Relaxed structures from a DFT study of Se on P's site at the In core of the 90° Shockley partial in InP (F-43m)

They can include metastable forms and reference structures, such as a clean host or a free molecule. Learned potentials proposed many of the starting structures, and made any amorphous part.

The defect in the dipole's cell (In288P287Se, charge -1), relaxed in r2SCAN:
576
Lattice="20.4103 -20.5032 0.021 22.9027 20.5032 -0.0398 0 0 16.707" pbc="T T T"
P 21.236 -17.517 0.045
In 23.625 -16.652 0.033
P 16.283 -14.088 0.033
P 23.52 -14.094 0.017
In 18.701 -13.239 0.025
P 11.414 -10.67 0.035
P 18.675 -10.675 0.014
In 13.838 -9.808 0.014
In 21.089 -9.824 0.005
In 8.943 -6.383 0.024
In 16.329 -6.4 0.002
In 30.71 -6.426 -0.005
P 37.691 -3.913 0.012
P 8.845 -3.824 0.021
In 3.964 -2.988 0.032
P 39.778 -0.446 0.001
In 8.174 0.419 0.037
P 36.893 2.937 0.033
In 39.301 3.851 0.014
P 24.6 6.425 -0.018
P 31.886 6.353 0.024
P 17.449 6.462 -0.014
In 34.309 7.244 0.008
In 19.842 7.302 -0.017
In 27.024 7.264 -0.012
P 19.838 9.849 -0.003
P 27.05 9.826 -0.006
In 15.045 10.647 0.007
In 22.238 10.697 -0.008
In 29.471 10.675 0.005
P 22.182 13.249 0.003
P 29.434 13.24 -0.006
In 17.391 14.049 -0.004
In 24.586 14.099 -0.004
P 24.461 16.653 0
In 19.64 17.5 0.001
P 3.585 -0.445 0.109
In 1.173 0.435 0.081
In 31.889 3.766 0.064
P 15.005 13.188 0.052
In 33.201 -3.078 0.22
In 14.649 0.618 0.159
P 33.944 -0.612 0.837
In 12.105 0.688 1.247
P 35.971 -0.613 1.811
P 12.742 -3.721 1.937
P 29.995 -0.496 1.915
In 12.666 -6.318 2.039
P 27.215 -3.866 2.04
In 29.616 -3.039 2.04
P 22.937 -0.426 2.038
In 25.384 0.446 1.956
P 11.435 3.041 2.011
P 25.71 2.993 2.038
In 28.173 3.815 2.039
In 6.761 3.897 2.045
In 13.792 3.966 2.021
In 9.069 7.281 2.026
P 17.633 -17.507 2.135
In 20.038 -16.649 2.13
P 19.914 -14.093 2.112
P 27.088 -14.063 2.073
In 15.024 -13.277 2.12
In 22.318 -13.242 2.102
P 15.032 -10.69 2.108
P 22.284 -10.684 2.091
P 29.45 -10.684 2.068
In 31.861 -9.898 2.07
In 10.212 -9.776 2.127
In 17.458 -9.832 2.104
In 24.683 -9.822 2.084
P 31.843 -7.367 2.066
P 17.511 -7.26 2.102
P 24.715 -7.268 2.074
P 10.224 -7.184 2.114
In 19.939 -6.408 2.088
In 27.118 -6.422 2.064
P 5.219 -3.829 2.132
P 20.09 -3.845 2.085
In 36.51 -3.122 2.116
In 22.516 -2.967 2.057
In 7.633 -2.932 2.139
In 15.279 -2.945 2.07
P 15.918 -0.45 2.108
In 18.301 0.44 2.096
In 40.856 0.444 2.114
P 4.403 2.976 2.097
P 18.515 2.996 2.071
In 35.544 3.703 2.099
In 20.913 3.869 2.071
P 35.505 6.311 2.087
P 21.006 6.425 2.078
P 28.244 6.387 2.067
P 13.848 6.49 2.066
In 30.679 7.234 2.114
In 16.255 7.281 2.075
In 23.412 7.283 2.077
P 16.246 9.819 2.093
P 23.434 9.841 2.086
P 30.702 9.818 2.094
In 18.634 10.685 2.089
In 25.847 10.692 2.086
P 18.574 13.233 2.103
P 25.807 13.253 2.09
In 20.963 14.094 2.091
In 28.221 14.113 2.089
P 20.83 16.646 2.097
In 23.217 17.51 2.083
P 22.859 20.058 2.092
In 34.226 -6.541 2.19
In 4.799 0.433 2.173
P 33.024 2.88 2.21
P 34.162 -4.013 2.341
P 7.255 -0.39 2.258
In 32.311 0.401 2.519
Se 12.351 -0.442 3.833
In 28.815 0.417 3.978
P 30.621 -4.088 4.109
P 23.667 -3.851 4.143
In 11.58 -3.061 4.11
In 26.074 -2.989 4.123
P 26.425 -0.443 4.095
P 39.563 -0.436 4.119
In 37.067 0.407 4.118
P 29.352 2.938 4.149
P 14.936 3.038 4.113
In 10.275 3.934 4.126
In 24.518 3.853 4.138
P 10.265 6.47 4.113
P 21.233 -17.522 4.216
In 23.627 -16.663 4.206
P 16.272 -14.109 4.203
P 23.506 -14.109 4.191
In 18.689 -13.255 4.197
In 25.898 -13.255 4.177
P 11.418 -10.686 4.207
P 18.671 -10.691 4.187
P 25.849 -10.705 4.171
In 28.247 -9.878 4.159
In 13.83 -9.78 4.188
In 21.084 -9.837 4.179
P 21.131 -7.277 4.17
P 28.237 -7.341 4.154
P 13.856 -7.187 4.163
In 30.652 -6.604 4.159
In 16.308 -6.377 4.188
In 23.536 -6.407 4.158
In 9.012 -6.281 4.21
P 37.664 -3.876 4.244
P 16.434 -3.808 4.191
P 9.021 -3.664 4.217
In 3.929 -2.995 4.209
In 18.905 -2.965 4.171
P 3.542 -0.451 4.204
P 19.36 -0.431 4.227
In 1.127 0.428 4.203
In 21.798 0.441 4.161
In 14.866 0.497 4.191
P 22.092 2.992 4.152
P 36.846 2.964 4.176
P 7.89 3.094 4.154
In 39.28 3.827 4.169
In 17.344 3.867 4.154
P 17.415 6.417 4.169
P 24.619 6.416 4.156
P 31.873 6.359 4.224
In 34.31 7.223 4.181
In 12.659 7.293 4.158
In 19.812 7.277 4.167
In 27.044 7.267 4.159
P 12.642 9.823 4.157
P 19.821 9.83 4.179
P 27.078 9.838 4.167
In 15.052 10.621 4.192
In 22.221 10.688 4.174
In 29.5 10.712 4.181
P 15.02 13.149 4.236
P 22.164 13.243 4.182
P 29.495 13.296 4.173
In 17.376 14.078 4.197
In 24.567 14.093 4.175
P 24.431 16.647 4.176
In 19.61 17.527 4.173
In 31.846 3.779 4.287
In 32.917 -3.145 4.409
In 8.341 0.577 4.377
P 32.199 -0.656 4.924
In 10.767 0.606 5.741
P 30.16 -0.669 5.856
P 29.446 -10.695 6.248
In 27.094 -6.461 6.244
P 20.099 -3.852 6.248
P 27.153 -3.91 6.22
In 29.553 -3.159 6.181
In 22.526 -2.979 6.242
P 36.051 -0.453 6.248
P 22.949 -0.441 6.244
In 40.775 0.423 6.234
In 25.363 0.45 6.225
P 11.458 3.033 6.184
P 18.491 2.987 6.247
P 25.697 2.996 6.235
In 28.146 3.836 6.226
In 13.842 3.881 6.242
In 20.903 3.85 6.237
P 13.84 6.428 6.233
P 21.002 6.41 6.249
In 9.068 7.268 6.215
In 23.411 7.268 6.244
P 22.831 20.073 6.238
P 17.595 -17.519 6.302
In 20.008 -16.67 6.298
P 19.896 -14.109 6.289
P 27.085 -14.077 6.275
In 22.302 -13.258 6.279
In 15.064 -13.238 6.295
P 15.049 -10.664 6.272
P 22.268 -10.699 6.27
In 31.85 -9.884 6.27
In 10.218 -9.79 6.3
In 17.473 -9.824 6.275
In 24.666 -9.838 6.255
P 31.829 -7.356 6.272
P 17.524 -7.26 6.261
P 24.69 -7.286 6.25
P 10.227 -7.195 6.295
In 34.221 -6.527 6.332
In 19.949 -6.409 6.258
In 12.666 -6.323 6.28
P 5.195 -3.856 6.285
P 12.738 -3.722 6.293
In 36.439 -2.987 6.319
In 7.595 -2.932 6.301
In 15.253 -2.915 6.292
P 7.006 -0.437 6.328
In 4.63 0.421 6.318
In 18.136 0.442 6.307
P 4.388 2.977 6.278
In 35.63 3.818 6.305
In 6.758 3.88 6.271
P 28.239 6.401 6.254
P 35.552 6.392 6.272
In 30.673 7.249 6.305
In 16.236 7.268 6.264
P 16.237 9.811 6.287
P 23.432 9.827 6.255
P 30.7 9.828 6.276
In 18.624 10.688 6.268
In 25.845 10.675 6.256
P 18.565 13.237 6.288
P 25.798 13.235 6.257
In 20.951 14.11 6.266
In 28.21 14.092 6.258
P 20.813 16.664 6.267
In 23.201 17.525 6.259
P 34.143 -4.008 6.419
P 15.657 -0.372 6.419
P 33.192 2.967 6.362
In 33.629 0.453 6.693
P 10.572 -0.457 8.084
In 29.18 0.396 8.138
P 26.654 -0.443 8.225
In 25.887 -13.218 8.348
P 25.854 -10.675 8.345
In 28.257 -9.853 8.335
P 28.256 -7.312 8.336
P 13.891 -7.238 8.342
In 23.539 -6.403 8.344
P 30.653 -3.966 8.313
P 16.476 -3.84 8.341
P 23.685 -3.843 8.332
In 18.927 -2.988 8.342
In 26.099 -2.965 8.316
In 11.258 -2.929 8.291
P 19.367 -0.453 8.337
In 21.776 0.443 8.314
P 7.945 2.98 8.335
P 22.078 2.992 8.329
P 29.411 2.951 8.282
P 15.019 3.113 8.34
In 10.303 3.897 8.286
In 17.393 3.918 8.343
In 24.503 3.86 8.323
P 10.262 6.439 8.297
P 24.604 6.417 8.338
P 17.446 6.457 8.348
In 12.659 7.264 8.322
In 19.837 7.301 8.339
In 27.03 7.254 8.345
P 12.649 9.798 8.326
P 27.053 9.818 8.349
In 22.234 10.702 8.343
P 22.175 13.255 8.347
In 24.578 14.103 8.344
P 24.45 16.658 8.338
P 21.219 -17.526 8.385
In 23.609 -16.665 8.381
P 16.275 -14.104 8.387
P 23.506 -14.108 8.366
In 18.689 -13.249 8.38
P 11.418 -10.685 8.393
P 18.669 -10.683 8.368
In 13.839 -9.815 8.368
In 21.083 -9.83 8.36
P 21.128 -7.268 8.353
In 30.654 -6.496 8.352
In 8.943 -6.386 8.386
In 16.33 -6.399 8.353
P 37.628 -3.852 8.409
P 8.845 -3.828 8.389
In 3.953 -2.986 8.383
P 3.548 -0.445 8.436
P 39.67 -0.434 8.35
In 37.192 0.341 8.433
In 1.119 0.422 8.379
In 8.177 0.407 8.414
P 36.862 2.927 8.376
In 31.896 3.758 8.442
In 39.266 3.827 8.364
P 31.889 6.347 8.389
In 34.319 7.222 8.377
P 19.836 9.849 8.35
In 15.038 10.66 8.373
In 29.473 10.669 8.368
P 14.986 13.198 8.421
P 29.435 13.235 8.353
In 17.352 14.108 8.367
In 19.588 17.525 8.356
In 33.002 -3.065 8.492
In 14.542 0.608 8.556
P 33.656 -0.706 8.873
In 12.064 0.603 9.84
P 12.752 -3.73 10.295
P 29.985 -0.511 10.348
In 25.41 0.434 10.313
P 27.088 -14.061 10.422
P 22.28 -10.689 10.445
P 29.455 -10.682 10.419
In 31.865 -9.881 10.429
In 24.678 -9.828 10.439
P 31.853 -7.352 10.422
P 24.705 -7.275 10.432
In 19.939 -6.407 10.443
In 27.107 -6.431 10.422
In 12.666 -6.312 10.397
P 27.195 -3.878 10.411
P 20.093 -3.845 10.441
In 22.522 -2.968 10.417
In 29.593 -3.043 10.408
In 15.276 -2.928 10.412
P 22.955 -0.43 10.391
In 18.283 0.433 10.448
In 40.863 0.431 10.427
P 4.397 2.976 10.442
P 11.435 3.043 10.376
P 18.516 2.988 10.426
P 25.72 2.984 10.395
In 28.187 3.8 10.397
In 6.757 3.898 10.396
In 20.911 3.864 10.422
In 13.794 3.955 10.399
P 21.007 6.42 10.427
P 28.251 6.376 10.423
P 13.847 6.484 10.427
In 9.07 7.283 10.38
In 16.25 7.286 10.436
In 23.411 7.283 10.426
P 23.435 9.841 10.433
In 18.629 10.694 10.437
In 25.846 10.695 10.435
P 18.57 13.24 10.441
P 25.806 13.256 10.436
In 20.958 14.101 10.435
In 28.22 14.119 10.443
P 20.827 16.649 10.427
In 23.211 17.511 10.424
P 22.87 20.058 10.421
P 17.62 -17.515 10.482
In 20.022 -16.659 10.475
P 19.913 -14.099 10.463
In 15.023 -13.285 10.477
In 22.315 -13.247 10.454
P 15.034 -10.695 10.462
In 10.215 -9.78 10.483
In 17.458 -9.83 10.457
P 17.511 -7.259 10.455
P 10.227 -7.188 10.47
In 34.218 -6.437 10.542
P 5.218 -3.823 10.479
In 7.636 -2.925 10.514
In 36.481 -2.878 10.503
P 15.911 -0.442 10.46
P 36.032 -0.397 10.546
In 4.78 0.43 10.505
In 35.578 3.652 10.492
P 35.515 6.282 10.453
In 30.689 7.218 10.483
P 16.243 9.825 10.453
P 30.706 9.807 10.455
P 34.148 -3.911 10.623
P 7.233 -0.385 10.621
P 33.056 2.834 10.561
In 32.398 0.312 10.779
P 12.334 -0.429 12.215
In 11.636 -2.891 12.45
In 28.818 0.42 12.374
In 37.414 0.414 12.441
P 23.51 -14.107 12.542
In 25.902 -13.25 12.527
P 18.68 -10.677 12.542
P 25.856 -10.7 12.524
In 28.253 -9.869 12.51
In 13.83 -9.781 12.539
In 21.092 -9.828 12.534
P 21.134 -7.269 12.527
P 28.248 -7.331 12.509
P 13.857 -7.191 12.515
In 30.661 -6.579 12.509
In 16.306 -6.372 12.538
In 23.54 -6.403 12.518
P 30.647 -4.065 12.472
P 37.698 -3.866 12.539
P 16.427 -3.805 12.539
P 23.672 -3.848 12.51
In 18.896 -2.966 12.521
In 26.081 -2.989 12.498
P 3.548 -0.449 12.549
P 26.426 -0.444 12.472
In 1.139 0.432 12.537
In 14.727 0.408 12.536
In 21.799 0.442 12.503
P 29.364 2.938 12.516
P 14.934 2.977 12.466
P 22.095 2.992 12.501
P 7.882 3.109 12.506
In 17.322 3.846 12.503
In 10.271 3.945 12.475
In 24.519 3.856 12.485
In 39.306 3.855 12.534
P 17.413 6.401 12.519
P 24.62 6.42 12.505
P 10.265 6.483 12.471
In 34.316 7.215 12.529
In 12.66 7.304 12.513
In 19.807 7.268 12.513
In 27.043 7.274 12.503
P 12.647 9.837 12.513
P 19.823 9.821 12.52
P 27.079 9.845 12.516
In 15.048 10.658 12.541
In 22.22 10.686 12.521
In 29.502 10.722 12.53
P 22.167 13.24 12.523
P 29.505 13.307 12.523
In 17.387 14.098 12.535
In 24.567 14.094 12.522
P 24.433 16.647 12.517
In 19.653 17.522 12.532
P 21.229 -17.519 12.563
In 23.624 -16.662 12.554
P 16.296 -14.086 12.56
In 18.707 -13.238 12.55
P 11.419 -10.692 12.562
In 9.024 -6.248 12.559
P 9.064 -3.638 12.567
In 3.929 -2.994 12.557
P 19.369 -0.435 12.567
P 39.834 -0.434 12.576
P 36.911 2.965 12.578
In 31.884 3.715 12.642
P 31.889 6.316 12.586
P 15.019 13.192 12.575
In 32.949 -3.103 12.73
In 8.349 0.592 12.74
P 32.285 -0.618 13.367
In 10.839 0.589 13.982
P 30.215 -0.633 14.246
In 29.607 -3.118 14.546
P 36.246 -0.462 14.539
P 11.441 3.03 14.536
P 19.916 -14.092 14.644
P 27.088 -14.062 14.631
In 15.073 -13.227 14.643
In 22.32 -13.245 14.634
P 15.051 -10.655 14.626
P 22.283 -10.686 14.625
P 29.456 -10.674 14.603
In 31.859 -9.857 14.623
In 10.215 -9.78 14.644
In 17.476 -9.816 14.628
In 24.682 -9.825 14.61
P 17.522 -7.253 14.615
P 24.71 -7.272 14.607
P 31.852 -7.322 14.623
P 10.227 -7.188 14.642
In 19.947 -6.405 14.613
In 27.116 -6.443 14.6
In 12.664 -6.311 14.624
P 27.203 -3.892 14.588
P 5.198 -3.85 14.635
P 20.091 -3.848 14.602
P 12.739 -3.722 14.63
In 22.516 -2.975 14.597
In 36.532 -3.009 14.626
In 7.604 -2.926 14.626
In 15.245 -2.923 14.649
P 22.93 -0.436 14.599
In 18.147 0.441 14.639
In 25.334 0.464 14.573
In 40.964 0.455 14.643
P 4.385 2.983 14.631
P 18.496 2.986 14.593
P 25.693 3.006 14.587
In 6.753 3.893 14.618
In 13.827 3.869 14.561
In 20.904 3.853 14.584
In 28.14 3.856 14.567
P 13.842 6.42 14.581
P 21.003 6.412 14.598
P 28.235 6.417 14.603
P 35.56 6.407 14.632
In 30.676 7.247 14.641
In 9.07 7.287 14.568
In 16.235 7.268 14.604
In 23.41 7.272 14.591
P 16.239 9.812 14.624
P 23.431 9.831 14.606
P 30.701 9.828 14.623
In 18.632 10.673 14.609
In 25.844 10.68 14.604
P 18.585 13.219 14.613
P 25.798 13.24 14.607
In 20.971 14.094 14.619
In 28.21 14.099 14.603
P 20.85 16.644 14.622
In 23.233 17.516 14.619
P 22.964 20.072 14.635
P 17.631 -17.505 14.672
In 20.035 -16.651 14.659
In 34.244 -6.487 14.684
P 6.995 -0.435 14.675
P 15.69 -0.387 14.743
In 4.624 0.425 14.671
In 35.675 3.84 14.652
P 34.2 -3.949 14.762
P 33.25 2.922 14.751
In 33.915 0.432 15.067
P 10.547 -0.461 16.352
In 29.118 0.434 16.455
In 11.258 -2.922 16.612
P 26.621 -0.429 16.573
In 37.374 0.392 16.618
P 29.398 2.976 16.628
In 10.293 3.909 16.624
P 10.261 6.449 16.65
In 25.9 -13.198 16.705
P 25.877 -10.651 16.701
In 28.282 -9.815 16.69
P 21.133 -7.262 16.705
P 28.306 -7.264 16.69
P 13.888 -7.232 16.691
In 23.544 -6.398 16.695
P 30.79 -3.866 16.674
P 16.472 -3.841 16.702
P 23.688 -3.838 16.682
In 18.921 -2.985 16.697
In 26.099 -2.958 16.66
P 19.36 -0.451 16.687
In 21.764 0.451 16.669
P 7.938 2.989 16.685
P 22.074 2.998 16.681
P 15.025 3.131 16.675
In 17.404 3.925 16.685
In 24.496 3.87 16.672
In 12.662 7.265 16.663
P 12.652 9.8 16.673
